1. gas-phase dissociative electron attachment e⁻ + nHexNH2 → CH3CH2CH2CH2CH2CHNH2⁻ + H, parent molecule: hexylamine: ωB97M-V//ωB97X-D3(BJ) (remark: not checked against measurements) thermochemical threshold energy at 0 K 4.15 eV
2. surface step MoCl4* + Si* → MoCl3* + SiCl* on the (110) face of molybdenum: r2SCAN+rVV10//rev-vdW-DF2 (remark: this method puts whole depositions too far uphill) reaction energy (each species adsorbed separately) 1.15 eV
3. Pca2_1 ZrO2 (111) slab in vacuum (2 cation layers), polar axis [001], adsorbed species: OH⁻ (positive face) and H⁺ (negative face), 1 each per 46 Å²: LDA on r2SCAN+rVV10 geometries (remark: not checked against measurements) surface energy (mean of both faces, relative to the crystal and free H2O at 0 K) 1.10 J/m², energy relative to the bulk monoclinic (P21/c) phase and free H2O at 0 K 824.9 meV per cation, energy of the crystal that it was cut from relative to the bulk monoclinic (P21/c) phase 40.1 meV per cation, energy change from the bare film (per pair of charges put on the faces, taking up H2O, negative if favorable) -1.768 eV
4. polar orthorhombic (Pca21) Hf0.5Zr0.5O2 with B on 12.5% of the cation sites and compensating vacancies on 3.12% of the O sites, stress-free, one quasi-random Hf14Zr14B4O62 cell, single domain, axis 1 the long one and 3 along the polarization as counted from fluorite: DFT-PBEsol (remark: not checked against measurements) elastic constant C44 59 GPa, elastic constant C55 58 GPa, elastic constant C66 66 GPa
5. bare Ru(0001), band of the Hf-Cl stretch of Cl bonded to Hf and Ru (2 modes per cell) at the reacting site after the step HfCl4 → HfCl3* + Cl*, 1.0 nm² cell: rev-vdW-DF2 (remark: not checked against measurements; the product may have lower forms) infrared intensity (per cell, field normal to the surface) 1.7 km/mol
6. abstraction reaction NbF5 + H → NbF4 + HF in the gas phase: ωB97X-D3(BJ) Nb-F distance (reacting bond in the first reactant) 1.87 Å, Nb-F Mayer bond order (reacting bond in the first reactant) 0.93, Hirshfeld charge on the Nb in the first reactant 1.16 e
7. magnesium monoxide (MgO), Ag_i center, in the energetically most favorable arrangement on its migration route: DFT-PBEsol (remark: a rival form or path lies close; not checked against measurements) lowest principal value of the elastic dipole (positive if it expands the crystal) (charge +1, Fermi level at the valence band top) 22.0 eV, middle principal value of the elastic dipole (positive if it expands the crystal) (charge +1, Fermi level at the valence band top) 35.7 eV, highest principal value of the elastic dipole (positive if it expands the crystal) (charge +1, Fermi level at the valence band top) 37.3 eV
8. β-trisilicon tetranitride in P6_3/m, hexagonal, Si_i center, charge +1, spin 1/2, about S6 symmetry, nucleus: Si with 6 N at 2.51 to 2.53 Å and 6 Si at 2.84 to 2.85 Å, part of the defect and with the most spin: PBEsol on HSE06 geometries (remark: the isotropic part lacks core polarization) isotropic ²⁹Si hyperfine coupling a 67.7 MHz, axial ²⁹Si hyperfine coupling b (A∥ = a + 2b) -88.6 MHz
9. the reaction (CH3)2NNH2* → N(CH3)2* + NH2* on Rh(111) precovered with 6.0 N per nm², 1.01 nm² cell: harmonic transition-state theory on r2SCAN+rVV10//rev-vdW-DF2 (remark: the same calculation in rev-vdW-DF2 missed its lab check on clean surfaces' barriers; the layer has a lower arrangement that the search missed; the layer rearranges into a higher form than its reference, and a lower one may exist; the slab's lower magnetic state isn't used) log10 of the forward rate constant in s⁻¹ (200 °C) 7.3, log10 of the forward rate constant in s⁻¹ (300 °C) 8.6, log10 of the forward rate constant in s⁻¹ (400 °C) 9.4, log10 of the backward rate constant in s⁻¹ (300 °C, per site at unit coverages) 3.8
10. 4H-carborundum, (O_C–V_Si) defect complex, 4H polytype, charge 0, spin 1, on the hexagonal site of C and the quasi-cubic site of Si, about Cs symmetry, nucleus: Si with 4 C at 1.82 to 1.90 Å, 1.82 Å from the atom with the most spin, mean of 2 alike, the lower in isotropic coupling's size of 2 such: PBEsol on HSE06 geometries net spin on the atom (in its Voronoi cell) 0.013 electrons
11. low-density a-InGaZnO4 model with ρ = 5.24 g·cm⁻³, O atom (bonded to 1 In, 1 Ga and 1 Zn; 2.15 Å from the defect) at interstitial H (charge -1; as a hydroxyl; nearest metals In at 2.5 Å, In at 2.7 Å, Zn at 2.8 Å, In at 2.8 Å and In at 3.1 Å): DFT-r2SCAN (remark: not checked against measurements; a learned potential made the glass; metals trap two of the electrons, and in HSE06 such forms are almost never as stable as charge +1; includes a lasting rearrangement of the glass; without the cell's charged background, about 0.2 eV higher per unit of positive charge; with the core hole its sign may differ) initial-state O 1s binding-energy shift (relative to its element's mean in the defect-free film) -0.10 eV, initial-state O 1s binding-energy shift (relative to the same atom without the defect) -0.49 eV
12. dried amorphous SiO2 substrate with exposed, strained silicon sites and 1.4 × 10¹⁴ free OH groups per cm², C atom (bonded to 3 H and N; one of 2 alike) of intact adsorbed HNMe2, adsorbate coverage of 0.69 per nm²: HSE06 ΔSCF on r2SCAN+rVV10 geometries (remark: its lab check passed, but had no case like this; one small patch, and a learned potential made the glass; the surface is metastable, as it has a lower form) core-level C 1s binding energy (from the vacuum level of the adsorbate-free surface, calibrated to one measured line) 292.59 eV
13. amorphous Al2O3/amorphous In3GaZn2O8 heterostructure, O atom (bonded to 1 H at 0.97 Å, 1 Al at 1.96 Å and 2 In at 2.19 to 2.46 Å; bonded to the added H; 0.5 Å into the amorphous Al2O3 from the interface) at interstitial H (charge +1; 1.2 Å into the amorphous Al2O3 from the interface) in a stack: HSE06 ΔSCF (remark: atoms' shifts narrowly missed their lab check; one small model of the interface; includes a wider rearrangement of the stack; includes this model's interface dipole) core-level O 1s binding-energy shift (relative to the mean line inside the amorphous In3GaZn2O8 without the defect) 2.11 eV
14. bare Cu(100) substrate, ordered monolayer of the phosphonic acid C6H7O3P (R-PO(OH)2 → RPO3* + H2, R = phenyl), molecular coverage 3.94 nm⁻², 2 per periodic cell: BEEF-vdW on rev-vdW-DF2 geometries (remark: this kind of calculation missed its lab check; such changes were mostly too negative) change in work function on coating -0.01 eV
15. IrF3 adsorbate on IrSi(011) with Si termination, indexed with axes b < a < c: rev-vdW-DF2 (remark: this method missed its lab check; some starts fell apart, so it may be short-lived) adsorption energy (negative if bound) -5.13 eV, formation energy (against Ir(s), HF(g) and H2(g)) 0.42 eV
16. homonuclear pair of neutral niobium atoms in isolation, for the lowest-energy unrestricted determinant found: scalar-relativistic Hartree-Fock (remark: unlike r2SCAN's) net number of unpaired spins (0.4 Å apart) 0.00, net number of unpaired spins (0.6 Å apart) 2, net number of unpaired spins (1.5 Å apart) 2, net number of unpaired spins (1.6 Å apart) 2, net number of unpaired spins (1.8 Å apart) 0.00